DFT results

We ran r2SCAN on HSE06 geometries on a Sc atom occupying a Hf lattice site next to a F atom occupying an O lattice site in m-hafnium dioxide (charge +1, spin 1/2, on the O site with 3 Hf at a mean 2.08 Å, about C1 symmetry, nucleus: O with 3 Hf at 2.04 to 2.19 Å, 2.69 Å from the atom with the most spin) (remark: in a test radical the isotropic part was over 25% off the all-electron value) and found that its isotropic ¹⁷O HFCC is -15.2 MHz and its A$_{dip}$(¹⁷O) (A∥ = A$_{iso}$ + 2A_dip) is -14.1 MHz.